At the DFT (r2SCAN) level, TiAs (#194) shows an a-axis resistivity at 300 K of 33 micro-ohm cm and a ρc(300 K) of 46 micro-ohm cm.
In experiments on Cu3Si (phase not stated), the resistivity is 53 μΩ cm (film, 293 K). At the DFT (r2SCAN) level, Cu₃Si (#59) shows an a-axis resistivity at 300 K of 5.0 micro-ohm cm, an electrical resistivity along the b axis at 300 K of 6.4 micro-ohm cm and a ρc(300 K) of 7.8 micro-ohm cm.
According to DFT (r2SCAN), Nb7B4C4 (Immm) has an a-axis resistivity at 300 K of 21 micro-ohm cm, an electrical resistivity along the b axis at 300 K of 22 micro-ohm cm and a ρc(300 K) of 69 micro-ohm cm.
According to DFT (r2SCAN), As₃Se₂ (#166) has an a-axis resistivity at 300 K of 57 micro-ohm cm and a ρc(300 K) of 110 micro-ohm cm.